| Compound | System | Functional | Result |
|---|---|---|---|
| product complex of the gas-phase protolysis Hf(N(CH3)2)4 + CH3CH(CH3)OH → Hf(CH3CH(CH3)O)(N(CH3)2)3 + HN(CH3)2 | singlet | ωB97X-D3(BJ) | H–N distance (bond formed in the reaction) 1.02 Å; H–N Mayer BO (bond made in the reaction) 0.95 |
| Pt(NH$_2$)$_3$F$_3$ + NH$_3$ → Pt(NH$_2$)$_4$F$_2$ + HF (gas-phase protonolysis) | - | ωB97X-D3(BJ) | H–N bond length (reacting bond, second reactant) 1.01 Å; Mayer's bond order for the reacting hydrogen-nitrogen bond in the second-listed reactant 1.00 |